{"formula": "Cs2CrV2O8", "sg": "Pba2", "xc": "PBE+U", "V/N [Å^3/atom]": 19.6}